First-principles data

Q: What does transition-state theory on r²SCAN+rVV10 (no better than guessing on published processes) give for the initial uptake of HfCl4 after the inhibitor acetic acid (100 Pa; a layer with a one-molecule gap in each cell wherever it stays) on bare Cu(111) versus AlN(0001), with NH2 on three in four of the top Al atoms and NH3 on the rest (precursor at 10 Pa) (remark: this method missed its lab check on sticking probabilities; first steps on ideal surfaces, not a film's selectivity; this approach missed its lab check on selectivity; uptake on Cu(111) is rough)?
A: The base-10 logarithm of the uptake rate on Cu(111) relative to AlN at 150 °C is 0.0, the base-10 logarithm of the uptake rate on Cu(111) relative to AlN at 250 °C is 0.0 and the base-10 logarithm of the uptake rate on Cu(111) relative to AlN at 350 °C is 0.2.